At the DFT-PBEsol level, tetragonal Cd7Pb in P4/mmm, No. 123 shows a volume of 22.4 Å³/atom.
At the DFT-PBE level, hexagonal V2TaMoP4 in P-6m2, No. 187 shows a volume of 14.3 Å³/atom.
According to CHGNet 0.3.0 (machine-learned potential), tetragonal Ba2BiTaO6 in P4/mmm, No. 123 (at 4 GPa) has a volume of 15.9 Å³/atom.
At the DFT-PBEsol level, orthorhombic KScSn2O6 in Amm2, No. 38 shows a volume of 13.3 Å³/atom.
At the PET-OMat-S (machine-learned potential) level, monoclinic LaAsP2 in C2/m, No. 12 (+3% biaxial strain in the (010) plane) shows a volume of 22.3 Å³/atom.
At the rVV10 level, monoclinic AsSb3 in Cm, No. 8 shows a volume of 31.2 Å³/atom.
According to PET-OMat-S (machine-learned potential), monoclinic Ta2WCN2 in Pm, No. 6 (+1.2% uniaxial strain along [001]) has a volume of 11.5 Å³/atom.
According to DFT (LDA), trigonal Mo2S2SeTe in P3m1, No. 156 (-1.5% biaxial strain in the (0001) plane) has a volume of 18.7 Å³/atom.
According to MACE-MPA-0 (machine-learned potential), hexagonal Lu2ScAlO6 in P-6m2, No. 187 has a volume of 12.3 Å³/atom.
At the PET-OMat-S (machine-learned potential) level, monoclinic In2GaAlAs4 in Cm, No. 8 shows a volume of 26.5 Å³/atom.
According to DFT-PBE, monoclinic CuCo2AlO4 in C2/m, No. 12 has a volume of 10.3 Å³/atom.
According to DFT (LDA), trigonal Cd2Ga2O5 in P-3m1, No. 164 (at 6 GPa) has a volume of 10.6 Å³/atom.